Simulation summary

an extra Rh atom in amorphous Si2N2O, charge +3, Fermi level at mid-gap, mean over cells' lowest sites | r2SCAN (remark: not checked against measurements; a learned potential made the glass; the guest binds to a flaw of the glass in some cells) | solution energy (against bulk Rh): 7.94 eV | solution energy (against a free Rh atom): 2.53 eV
a-SiBCN containing 8 at.% H (Si₂₈B₂₄N₅₄C₈H₁₀ cell), reaction B-C + CH3OH → B-OCH3 + H-C of one molecule with one B-C bond, at one 1.6 Å bond picked as typical, with the attacked B bonded to 2 N and 1 C, and the leaving C to 2 B and 2 Si at angles of 92°, 118° and 121° to the bond, in the product | r²SCAN+rVV10 (remark: the glass is a bond-switching model) | distance from the attacked B to the leaving C: 2.59 Å | distance from the attacked B to the molecule's O: 1.36 Å | distance from the molecule's O to the transferred H: 1.77 Å | distance from the leaving C to the transferred H: 1.08 Å
Nb [Im-3m], Ag migration by the interstitial mechanism | r2SCAN (remark: not checked against measurements; activation energies built on it missed their lab check) | migration barrier (in all three dimensions): 0.19 eV
amorphous In-Ga-Zn oxide (In:Ga:Zn = 1:3:6), O atom (bonded to 1 In and 3 Zn; 3.87 Å from the defect) at interstitial H (charge +1; as a hydroxyl; nearest metals Zn at 2.3 Å, Zn at 2.4 Å, Zn at 2.5 Å, Zn at 2.6 Å and In at 2.8 Å) | r2SCAN (remark: not checked against measurements; a learned potential made the glass; includes a lasting rearrangement of the glass; without the cell's charged background, about 0.2 eV higher per unit of positive charge; with the core hole its sign may differ) | initial-state O 1s binding-energy shift (relative to its element's mean in the defect-free film): 0.58 eV | initial-state O 1s binding-energy shift (relative to the same atom without the defect): 0.30 eV
amorphous carbon-doped silicon oxide (SiCOH) with a methyl/Si molar ratio of unity (represented by Si₂₂C₂₂O₃₃H₆₆), reaction Si-O + CH3OH → Si-OCH3 + H-O of one molecule with one Si-O bond, site-averaged over 3 representative bonds | PBE0-D3(BJ) on r²SCAN+rVV10 geometries (remark: barely checked against measurements; the glass is a bond-switching model; probably about 0.2 eV too low, to judge by coupled cluster on molecules) | transition-state energy (relative to the free gas and the empty glass): 1.57 eV | activation barrier (from the molecule's lowest state beside the bond): 1.96 eV
an O vacancy with added 2 F near the interface of amorphous HfO2 on amorphous SiO2, 2.0 Å into the amorphous HfO2 from interface 1 | HSE06 (remark: one site in one model; the defect moves or rebonds away from this site; a lower structure may be missing; not checked against measurements) | passivation reaction energy (negative if exothermic) exchanging atoms with F2 molecules (Fermi level at mid-gap of amorphous HfO2): -7.84 eV | passivation reaction energy (negative if exothermic) from 2 HF, releasing H2 (Fermi level at mid-gap of amorphous HfO2): -2.03 eV
bare α-Al₂O₃ (0001) substrate, F atom (bonded to S; F-S 1.60 Å) of intact adsorbed SF4, adsorbed at a surface density of 0.73 × 10¹⁴ per cm² | r²SCAN+rVV10 (remark: partly dissociated, with a bond stretched by over 18%; at best metastable, as a reacted form is lower) | height above the adsorbate-free surface's top heavy atom: 3.5 Å
bare β-Si3N4(0001), band of the C-C stretch of CH3 bonded to C (mixed with the N-C stretch of CH2 bonded to C and N; the 3rd highest in wavenumber of 3 such; one mode per cell) at the reacting site after the step Hf(NEtMe)4 → Hf(NEtMe)3* + NEtMe*, 1.5 nm² cell | r²SCAN+rVV10 (remark: such values missed their lab check in r2SCAN+rVV10; the product may have lower forms) | harmonic wavenumber: 916 cm-1 | harmonic wavenumber with D in place of H: 757 cm-1
amorphous In₂O₃, O atom (bonded to 3 In; 3.91 Å from the defect) at an O vacancy holding one H (charge +1; as H on metal; the missing O was bonded to 3 In; nearest metals In at 2.1 Å, In at 2.2 Å, In at 2.3 Å, In at 3.1 Å and In at 3.2 Å) | r2SCAN (remark: not checked against measurements; a learned potential made the glass; without the cell's charged background, about 0.2 eV higher per unit of positive charge; with the core hole its sign may differ) | initial-state O 1s binding-energy shift (relative to its element's mean in the defect-free film): 0.11 eV | initial-state O 1s binding-energy shift (relative to the same atom without the defect): 0.32 eV
monoclinic zirconium oxide, S_O center, charge +1, spin 1/2, on the O site with 3 Zr at a mean 2.09 Å, about C1 symmetry, nucleus: S with 2 O at 2.34 to 2.60 Å and 4 Zr at 2.45 to 2.94 Å, part of the defect and with the most spin | HSE06 (remark: this charge is never the stable one; the isotropic part lacks core polarization) | principal ³³S hyperfine value (smallest in size): -30.4 MHz | principal ³³S hyperfine value (middle in size): -31.0 MHz | principal ³³S hyperfine value (largest in size): 145 MHz
a shorted capacitor of polar (Pca21) HfO2 (001) between Mo(110) electrodes, 8 cation planes thick, bcc Mo strained to fit the film, abrupt single-domain model, polarization counted from cubic fluorite, with 1/2 O added for each outermost cation at its top interface, at the bottom electrode | PBEsol with a finer k-mesh on r²SCAN+rVV10 geometries (remark: the same calculation in r2SCAN+rVV10 missed its lab check; includes any change in the interface's bonding) | change in the electron barrier on polarization switching (pointing away from the electrode minus toward it): -0.55 eV
F-terminated Si₀.₅Ge₀.₅(100)-(2×1) surface with one F per dimer atom, etch step (*Ge)2(*GeF)SiF + F(g) → (*Ge)(*GeF)SiF2 + *Ge• (F• breaking the Si-Ge back bond, from the Si side), starting geometry around one Si atom: Si-F bond of 1.59 Å, Si-Ge bonds of 2.38, 2.39 and 2.46 Å, in a cell of 1.22 nm² | r²SCAN+rVV10 (remark: not checked against measurements; its electronic state is in doubt; one random arrangement of the alloy) | reaction energy (from the separated reactants to the product): -3.95 eV
amorphous Ga-Zn oxide (Ga:Zn = 1:2), O atom (bonded to 3 Zn; 2.52 Å from the defect) at interstitial H (charge -1; as H on metal; nearest metals Ga at 1.6 Å, Zn at 1.7 Å, Zn at 2.8 Å, Ga at 3.1 Å and Zn at 3.4 Å) | LAK on r²SCAN geometries (remark: such values missed their lab check; a learned potential made the glass; usually not the lowest form at this charge; includes a lasting rearrangement of the glass) | quadrupole coupling C_Q of ¹⁷O: 4.91 MHz
GaAlAs2 (P-4m2) with C on 3.12% of the As sites (6.8×10²⁰ cm⁻³), ordered alloy, periodic array of neutral dopants, at the undoped r2SCAN lattice, no spin-orbit coupling | LAK on r²SCAN geometries (remark: the same calculation in HSE06 missed its lab check) | rise of the absorption edge: 0.111 eV | optical effective mass of the holes: 0.514 m_e | unscreened plasma energy: 1.35 eV
CH₃CH(CH₃)NH₂(ads) → CH₃CH(CH₃)NH(ads) + H(ads) on NiSi(010) (Ni/Si termination, b < a < c) | r²SCAN+rVV10//rev-vdW-DF2 (remark: the same calculation in rev-vdW-DF2 missed its lab check) | activation barrier from the adsorbed reactant: 0.70 eV | energy of the transition state relative to the gas-phase reactant: -1.07 eV
4H-carborundum [P6₃mc, #186], As_Si-N_C, global-minimum configuration found for each charge state | r2SCAN (remark: not checked against measurements) | relaxation volume (charge +1, Fermi level at the valence band top): 3.3 Å³ | relaxation volume (charge +1, Fermi level at the conduction band bottom): 3.6 Å³ | slope of the formation energy with tensile biaxial strain in the (001) plane (charge +1, Fermi level at the valence band top): -161 meV/% | slope of the formation energy with tensile strain under uniaxial stress along [100] (charge +1, Fermi level at the valence band top, minimum over orientations): -99 meV/% | slope of the formation energy with tensile strain under uniaxial stress along [100] (charge +1, Fermi level at the valence band top, maximum over orientations): 4 meV/%
clean In₀.₅Ga₀.₅As(110), etch step *GaCl2 + HCl(g) → *GaCl2-Cl + H (on 1 As), where Cl is shared with Ga (HCl splitting its H-Cl bond; once the site has reacted with 2 HCl), periodic slab with a lateral area of 1.46 nm² | HSE06-D3(BJ)//r²SCAN+rVV10 (remark: its k-points omit Γ, so the gap may be too wide; the alloy is an ordered stand-in; the molecule first splits at other atoms; the reference surface relaxed to a lower form; the saddle covers only a later part of the step; the site starts with other ligands than the equation's) | calculated gap of the thin slab with its surface states (at the transition state): 1.82 eV
added rhodium atom in densified amorphous SiO₂, charge state q = +1, electron chemical potential at midgap, average over the cells' most stable sites | r2SCAN (remark: not checked against measurements; the glass is a bond-switching model) | solution energy (against bulk Rh): 3.40 eV | solution energy (against a free Rh atom): -2.00 eV
non-crystalline In–Ga–Zn oxide with [In]:[Ga]:[Zn] = 3:2:1, O atom (neighbours Ga at 1.86 Å (which has 4 O), Ga at 1.93 Å (5 O), In at 2.28 Å (6 O), In at 2.37 Å (6 O)), undefected host, quenched structure no. 8, broadening width 1 eV, energies corrected to reproduce the experimental peak in ZnO | LAK with a full core hole on r²SCAN geometries (remark: not checked against measurements; a learned potential made the glass) | peak cross-section of the O K-edge absorption (1st of 2 peaks): 1.31 Mb | peak cross-section of the O K-edge absorption (2nd of 2 peaks): 0.86 Mb
germanium, Fe_Ge center, at the measured lattice, charge -2, spin 2, about D2d symmetry, nucleus: Ge with 4 Ge at 2.43 to 2.45 Å, 6.17 Å from the atom with the most spin, mean of 4 alike | HSE06 (remark: the isotropic part lacks core polarization) | principal ⁷³Ge hyperfine value (smallest in size): -1.58 MHz | principal ⁷³Ge hyperfine value (middle in size): -1.60 MHz | principal ⁷³Ge hyperfine value (largest in size): -1.82 MHz
HfB2 [P6/mmm], dissolved Nb, rich limits set by the pure elements or spontaneous vacancies, ignoring other compounds | r2SCAN (remark: this method missed its lab check; may not be converged with the cell's size; this route is in doubt) | equilibrium activation energy of diffusion by Hf vacancies, from its most stable site (Hf-rich): 11.37 eV | equilibrium activation energy of diffusion by Hf vacancies, from its most stable site (B-rich): 8.16 eV
arsenic diffusion along the coincidence-site-lattice interface between rhodium (111) and titanium-terminated TiN(111), 16:13 lattice match, 13.9° rotation, strains of -0.4% and -0.4% in TiN | RPBE (remark: the same calculation in r2SCAN missed its lab check; an idealized interface) | energy of the substitutional As above the most stable state of As there: 0.00 eV | energy of the pair of substitutional As and a vacancy on Rh sites above the most stable state of As there: 1.08 eV
Ge atom occupying an Ti site in amorphous Ti₄₂Si₈N₅₀, site-averaged | r2SCAN (remark: a learned potential made the glass) | Bader charge of Ge: 1.43 e | Bader volume of Ge: 12.1 Å³ | magnetic moment of Ge: 0 μB | distance from Ge to its nearest atom: 1.88 Å
HfO2 [Pca21], cleavage on the (100) plane, polar orthorhombic structure, axes b < c < a, cut between atomic planes 0.17 Å apart, with O outermost on both sides | HSE06 on r²SCAN geometries (remark: not checked against measurements; may depend on the slab's thickness; not fully relaxed) | relaxed work of separation (both faces together, in the 1×1 cell): 3.10 J/m²
ordered Ga₀.₅Al₀.₅Sb [P-4m2, #115], Ti_Ga center, chemically ordered alloy | r²SCAN+rVV10 with HSE06 band edges (remark: spin-orbit coupling matters here, and is left out; less sure for a partly filled d or f shell; this method missed its lab check) | transition level above valence band (+1/0): 0.29 eV | transition level below conduction band (+1/0): 0.80 eV | transition level above valence band (0/-1): 0.85 eV | transition level below conduction band (0/-1): 0.24 eV
gaseous LaCl2(OiPr), name: dichloro(isopropoxo)lanthanum | G0W0@ωB97X-D3(BJ)//ωB97X-D3(BJ) (remark: not checked against measurements) | binding energy of occupied level 13 (counted from the highest, with levels of like energy grouped): 19.1 eV | binding energy of occupied level 14 (counted from the highest, with levels of like energy grouped): 22.6 eV | binding energy of occupied level 15 (counted from the highest, with levels of like energy grouped): 22.7 eV | binding energy of occupied level 16 (counted from the highest, with levels of like energy grouped): 23.6 eV | binding energy of occupied level 17 (counted from the highest, with levels of like energy grouped): 26.5 eV | binding energy of occupied level 18 (counted from the highest, with levels of like energy grouped): 26.7 eV
WF₆/α-cristobalite SiO₂(101) with 4.9 Si–H nm⁻², non-dissociative adsorption, θ = 0.61 nm⁻² | HSE06-D3//r²SCAN+rVV10 (remark: not checked against measurements) | adsorption energy (negative if bound): -0.33 eV
clean Co(0001), Cl atom (in AlCl2; bonded to Al) of the adsorbed product of the step AlCl3 → AlCl2* + Cl*, adsorbed at a surface density of 1.19 × 10¹⁴ per cm² | RPBE ΔSCF on r²SCAN+rVV10 geometries (remark: not checked against measurements; the product may have lower forms) | core-level Cl 2p3/2 binding-energy shift (relative to Cl bonded to Al in gaseous AlCl3, after adding the adsorbate-free surface's work function): -2.62 eV
reaction Mo((CH3)3CN)2(N(CH3)2)2* → Mo((CH3)3CN)2(N(CH3)2)* + N(CH3)2* on Si-terminated tetragonal MoSi2(112) precovered with 3.6 I per nm², simulation cell of 1.65 nm² in the surface plane | r²SCAN+rVV10//rev-vdW-DF2 (remark: the same calculation in rev-vdW-DF2 missed its lab check on clean surfaces' barriers; the clean surface was searched harder than the layer; no saddle was found on the path; it binds differently on the clean surface) | energy of the proposed path's top less that on the clean surface, both relative to the gas: 1.00 eV
gallium monophosphide, Pd_Ga center, μ_tot(q = -1) = 2 μB, μ_tot(q = -2) = 1 μB | HISS (remark: the spin is unsure) | mass-weighted displacement ΔQ between the charge states (-1/-2): 2.23 amu^½ Å | largest displacement of an atom between the charge states (-1/-2): 0.10 Å
tetragonal germanium oxide, Ge-vacancy-assisted migration of Ge-site Ta, path: the lowest for long-range travel along one line, charge -3 | HSE06 (remark: not checked against measurements) | migration barrier: 4.21 eV | migration volume (positive if pressure raises the barrier): 8.2 Å³ | slope of the migration barrier with tensile biaxial strain in the (001) plane: -188 meV/% | slope of the migration barrier with tensile strain under uniaxial stress along [100] (minimum over orientations): -68 meV/% | slope of the migration barrier with tensile strain under uniaxial stress along [100] (maximum over orientations): -36 meV/%
near-interfacial V_O (H added) in Al₂O₃/Ge(001), 0.4 Å into amorphous Al₂O₃ from interface 1, the upper Ge(001) face against Al₂O₃ | TASK (remark: one site in one model; one charge is only metastable; includes a wider rearrangement of the stack; its rebonding leaves an atom further out short of a bond; the same calculation in HSE06 missed its lab check) | transition level above valence band of Ge (+1/0): 1.37 eV